1. Sr<sub>2</sub>Li<sub>2</sub>Ge<sub>3</sub> (Cmcm): r2SCAN ΔH<sub>f</sub> -0.57 eV atom⁻¹
2. KUB<sub>2</sub>O<sub>6</sub> (R-3): r²SCAN+U ΔH<sub>f</sub> -2.92 eV atom⁻¹